First-principles data

Compound & Symmetry & Method & Result \\
\hline
Bi3NbO7 & C222_1 & DFT-HSE06 & cell volume per atom 14.8 Å^3/atom \\
AgTa2Te4 & C2/m & DFT-r2SCAN & E_f -0.32 eV per atom \\
Zr48TiSi15 & P1 & DFT-r2SCAN & shear elastic modulus 56 GPa; E 145 GPa \\
chalcopyrite CuGaS2 & I-42d & the study of doping limits (r2SCAN, against HSE06's band edges) & n-type doping limit below the CBM 0.71 eV; p-type Fermi-level pinning energy above the valence-band maximum -0.33 eV \\